Calculated properties

When Cu3AsSeS3 (Amm2) is calculated with GGA-PBEsol, the formation energy from the elements is -0.21 eV atom⁻¹. When Li2US3 (C2/m) is calculated with HSE06 hybrid DFT, the largest on-site spin moment is 1.859 μ_B.